## MoHS [#160]
DFT (r2SCAN) results
magnetic moment per atom: 0.00 μB per atom

## NF₃ [#198]
r2SCAN+rVV10 results
magnetic moment per atom: 0.00 μB per atom

## Rb2CaSn [P63/mmc]
HSE06+D3 results
magnetic moment per atom: 0.00 μB per atom

## Cu₄ZrSe₄ [#215]
hybrid DFT (HSE06) results
magnetic moment per atom: 0.00 μB per atom